Computed values

Within HSE, a nearest-neighbor Cu<sub>Zn</sub>–v<sub>Zn</sub> pair in zinc oxide (ZnO) (charge -1, spin 1, about Cs symmetry, nucleus: Cu with 4 O at 1.82 to 1.93 Å, part of the defect and with the most spin) (remark: transition-metal guests' couplings missed their lab check; much of the isotropic part may be the PAW potential's error; the orbital term is left out, and may be large) is found to have a copper-63 hyperfine interaction along the principal axis of weakest coupling of -172 MHz, a ⁶³Cu principal hyperfine coupling constant (intermediate in magnitude) of -230 MHz, a largest-magnitude principal value of the ⁶³Cu hyperfine tensor of -305 MHz and a core-electron part A<sub>1c</sub> of the ⁶³Cu contact hyperfine coupling of -147 MHz.

Within HSE, a nearest-neighbor Zn<sub>Si</sub>–Cu<sub>i</sub> pair in silicon (Si) (charge +1, spin 1, about C3v symmetry, nucleus: Cu with 1 Zn at 2.34 Å and 6 Si at 2.55 to 2.58 Å, part of the defect, 2.58 Å from the atom with the most spin) (remark: transition-metal guests' couplings missed their lab check; the ground state is unsure; probably depends on the cell's size; much of the isotropic part may be the PAW potential's error; the orbital term is left out, and may be large) is found to have a copper-63 hyperfine interaction along the principal axis of weakest coupling of -75.2 MHz, a ⁶³Cu principal hyperfine coupling constant (intermediate in magnitude) of -86.7 MHz, a largest-magnitude principal value of the ⁶³Cu hyperfine tensor of -86.7 MHz and a core-electron part A<sub>1c</sub> of the ⁶³Cu contact hyperfine coupling of -9.15 MHz.

Within HSE, the Cu<sub>C</sub> defect in carbon (C) in No. 227 (charge 0, spin 3/2, about Td symmetry, nucleus: Cu with 4 C at 1.79 Å, part of the defect and with the most spin) (remark: transition-metal guests' couplings missed their lab check; much of the isotropic part may be the PAW potential's error; the orbital term is left out, and may be large) is found to have a copper-63 hyperfine interaction along the principal axis of weakest coupling of -164 MHz, a ⁶³Cu principal hyperfine coupling constant (intermediate in magnitude) of -164 MHz, a largest-magnitude principal value of the ⁶³Cu hyperfine tensor of -164 MHz and a core-electron part A<sub>1c</sub> of the ⁶³Cu contact hyperfine coupling of -32.3 MHz.

Within HSE, the Cu<sub>In</sub> defect in c-indium oxide (charge -1, spin 1/2, on the In site with 6 O at a mean 2.19 Å, about C2 symmetry, nucleus: Cu with 4 O at 1.99 to 2.17 Å, part of the defect and with the most spin) (remark: transition-metal guests' couplings missed their lab check; much of the isotropic part may be the PAW potential's error; the orbital term is left out, and may be large) is found to have a copper-63 hyperfine interaction along the principal axis of weakest coupling of -13.0 MHz, a ⁶³Cu principal hyperfine coupling constant (intermediate in magnitude) of -16.6 MHz, a largest-magnitude principal value of the ⁶³Cu hyperfine tensor of -891 MHz and a core-electron part A<sub>1c</sub> of the ⁶³Cu contact hyperfine coupling of -240 MHz.